Calculated properties

| Crystal | System | Theory | Remark | Spring constant for stretching between nitrogen and the closest silicon atom [eV/Å²] | Bond-stretching force constant between nitrogen and each of its 2nd to 3rd closest silicon atoms [eV/Å²] |
|---|---|---|---|---|---|
| silicon-I | nitrogen in an interstitial position (Nᵢ), net charge +1 e | r²SCAN | rough, as an atom is too loosely held to be harmonic | 23.0 | 12.3 |